Computed values

| Compound | Symmetry | System | Functional | Remark | Result | experiment |
|---|---|---|---|---|---|---|
| H1 Rb1 S1 | Cmcm | - | BLYP | doubtful: it includes the strain energy of another functional's geometry | formation energy from the elements -0.81 eV atom⁻¹ | H1 Rb1 S1 (R-3m): formation enthalpy -62.4 kcal/mol (298 K) |
| tantalum niobium nitride Ta$_{7}$NbN$_{4}$ | P3m1 | neutral missing Ta atom (site 6 of 7), 48 atoms/cell | DFT (r2SCAN) | - | N(E) within ~0.4 eV of E$_{F}$ 0.413 states/eV per atom | - |
| Zr4S7Se | Cm | sheet, 1 layer | r2SCAN+D3(BJ) | - | formation energy from the elements -1.76 eV atom⁻¹ | - |
| C5 Ge2 Si3 | Imm2 | 2D sheet, N = 2 layers | hybrid DFT (HSE06) | - | N(E) within ~0.2 eV of E$_{F}$ 0.091 states/eV per atom | - |
| tantalum molybdenum carbide Ta$_{2}$Mo$_{2}$C$_{3}$ | C2/m | - | OFR2 | - | N(E) within ~0.2 eV of E$_{F}$ 0.414 states/eV per atom | - |
| niobium titanium oxide NbTi$_{5}$O$_{12}$ | C2/m | neutral missing Ti atom (site 3 of 3), 36 atoms/cell | DFT (r2SCAN) | - | mean radial shift ⟨Δr⟩ of the defect's first neighbours (negative if inward) 0.152 Å; greatest distance moved by any host atom 0.201 Å | - |
| nickel gold indium antimonide Ni$_{2}$AuInSb | P3m1 | - | DFT (r2SCAN) | - | N(E) within ~0.2 eV of E$_{F}$ 0.383 states/eV per atom | - |
| Fe$_{2}$CoPdNi$_{2}$ intermetallic | C2/m | (100) surface plane, 3.8 Å thick film | DFT (r2SCAN) | - | WF 3.99 eV | - |
| Ba$_{5}$Ga intermetallic | P4/mmm | (110) surface plane, 11.7 Å thick film | hybrid DFT (HSE06) | - | N(E) within ~0.2 eV of E$_{F}$ 1.238 states/eV per atom | - |
| Hf$_{2}$Rh$_{2}$In intermetallic | P4/mbm | - | HSEsol | - | theoretical bandgap energy 0.00 eV | - |
| TaRuPtPd intermetallic | Pmmm | neutral Pt-on-Ta antisite defect, 32 atoms/cell | r2SCAN+D3(BJ)-ATM | - | N(E) within ~0.4 eV of E$_{F}$ 0.773 states/eV per atom | - |
| Hf3Ni4As4 | P1 | Sn substituting for As (site 1 of 4), 1 in 12 | optB88-vdW | doubtful: it includes the strain energy of another functional's geometry | substitution energy E$_{sub}$ 1.36 eV | - |